Task: estimate the r²SCAN+rVV10 result for Sr/Hf co-substituted AlN in the layered hexagonal phase, kept flat, with cation-site fractions of 4.17% and 4.17%, respectively (zero pressure, one Al₄₄Sr₂Hf₂N₄₈ SQS).
Answer: effective coordination number of N 4.4 and mean bond length of N 1.959 Å

Task: estimate the r²SCAN+rVV10 result for B1-phase GaN with Li occupying 2.08% and Ti occupying 4.17% of cation sites (zero pressure, one Ga₄₅Ti₂LiN₄₈ SQS).
Answer: effective coordination number of N 5.9 and mean bond length of N 2.104 Å

Q: What does r²SCAN+rVV10 give for Ga/Y co-substituted AlN in the layered hexagonal phase, kept flat, with cation-site fractions of 12.5% and 12.5%, respectively (zero pressure, one Al₃₆Ga₆Y₆N₄₈ SQS)?
A: The effective coordination number of N is 4.2 and the mean bond length of N is 1.978 Å.